Within DFT (r2SCAN), Ta(Nb) in rhombohedral VNb2Hf2C5 (R-3m) (substituted fraction x = 1/8) is found to have a lattice constant a of 3.186 Å, a c of 38.42 Å, a ⟨dNN⟩ (dopant site, 6-fold coordination) of 2.230 Å and a volume change per atom of 0.014 %.

Within DFT (r2SCAN), trigonal Rh2Te (P31m) is found to have a DOS within ~0.4 eV of EF of 0.603 states/eV per atom.

Within hybrid DFT (HSE06), inverse perovskite PbBa3O is found to have a calculated VBM–CBM gap of 0.00 eV.

Within hybrid DFT (HSE06), monoclinic SnMgSi2O7 (C2) is found to have a calculated max. energy gap near EF of 5.505 eV and a calculated E_LUMO − E_HOMO of 5.505 eV.